DFT results

Crystal; Space group; Case; Functional; Remark; Result
ZrHf2Ta2Co; I-4m2; -; r2SCAN meta-GGA; -; net magnetic moment 0.1 μB/atom
V4N3; I4/mmm; Ti(V) defect (5-fold site), 1/20 substitution; r2SCAN meta-GGA; -; density of states within about 0.4 eV of the Fermi level 0.602 states/eV per atom
W2TiMoSi4; Pmm2; Cr(W) defect (site 3 of 4), 1/8 substitution; r2SCAN meta-GGA; -; "lattice constant a 3.116 Å; lattice constant b 7.441 Å; lattice constant c 10.06 Å; mean distance from the doped site to its 6 nearest neighbours 2.495 Å; change in volume per atom -1.330 %"
NbW3S6Se2; Imm2; v(W) (q = 0) defect (next to 3 S and 3 Se), 24-atom host supercell, chemical potentials taken from the elemental phases; PET-OMat-S (machine-learned potential); doubtful: it includes the strain energy of another functional's geometry; formation energy 5.2 eV